Simulation summary

Within DFT (PBE), AgNS₃ (R3c, no. 161) (remark: without LO-TO splitting) is found to have a highest-frequency Γ mode without LO–TO splitting of 768 cm-1.

SnSi₅ (Imm2, no. 44) (at 1 GPa) was studied in GFN1-xTB (tight binding) (remark: without LO-TO splitting), where its highest-frequency Γ mode without LO–TO splitting equals 489 cm-1.